{"compound": "SiAs2O7", "space_group": "P63/m", "method": "GGA-PBE", "total (electronic + ionic) dielectric constant": 9}
{"compound": "AlInO3", "space_group": "R3c", "method": "GGA-PBE", "total (electronic + ionic) dielectric constant": 14}
{"compound": "GaAlO3", "space_group": "R3c", "system": "+1% biaxial strain in the (11-20) plane", "method": "GGA-PBEsol", "total (electronic + ionic) dielectric constant": 13}
{"compound": "Mg3CdZn2S6", "space_group": "P3m1", "system": "on the lattice of Mg3CdZn2Se6", "method": "GGA-PBE", "total (electronic + ionic) dielectric constant": 11}